Computed values

DyKTe2 (R-3m), U: 5, valence: 3 by r²SCAN+U, with Dy³⁺ and U = 5 eV -> r2SCAN+U energy of the highest occupied 4f state -4.9 eV, r2SCAN+U energy of the lowest unoccupied 4f state 1.6 eV